TiNbCAs in P-3m1 by r²SCAN => average volume per atom 13.8 Å3/atom
hexagonal IrZnGa in P-62m, no. 189 by GGA-PBEsol => average volume per atom 14.4 Å3/atom
Si4Se3S in C2 by vdW-DF2 => average volume per atom 27.8 Å3/atom
orthorhombic CuSn2 in Pnma, no. 62 by GGA-PBEsol => average volume per atom 20.9 Å3/atom
tetragonal Ti4IrAu in P4/mmm, no. 123 by PET-OMAD-S (machine-learned potential) (remark: doubtful: it relaxed to a cell whose proportions differ from the given one's by over 8%) => average volume per atom 15.7 Å3/atom
monoclinic RbNaCdO2 in C2/c, no. 15 by AM05 => average volume per atom 18.3 Å3/atom
trigonal Y3AsS2 in P-3m1, no. 164 by r²SCAN => average volume per atom 22.3 Å3/atom
orthorhombic Ir4AgRh2 in Amm2, no. 38 by PET-OMat-S (machine-learned potential) => average volume per atom 14.8 Å3/atom